r2SCAN run on rhombohedral aluminum nickel fluoride AlNiF6 [No. 148] finished: E_f = -2.9 eV per atom
LDA run on cubic CaLaCuGa intermetallic [No. 216] finished: E_f = -0.3 eV per atom
LDA run on orthorhombic gallium aluminum phosphide GaAlP2 [No. 31] finished: E_f = -0.5 eV per atom
MS2 run on tetragonal platinum zinc silicide PtZnSi [No. 129] (remark: doubtful: it includes the strain energy of another functional's geometry) finished: E_f = -0.3 eV per atom
SCAN run on hexagonal ScPdAg intermetallic [No. 194] (remark: doubtful: it includes the strain energy of another functional's geometry) finished: E_f = -0.6 eV per atom
r2SCAN run on tetragonal magnesium cadmium zinc sulfide Mg2CdZnS4 [No. 115] finished: E_f = -1.3 eV per atom
r²SCAN-L run on rhombohedral calcium cadmium zinc telluride CaCdZn2Te4 [No. 160] finished: E_f = -0.7 eV per atom
optPBE-vdW run on hexagonal tantalum tungsten nitride Ta2W3N5 [No. 187] finished: E_f = -0.6 eV per atom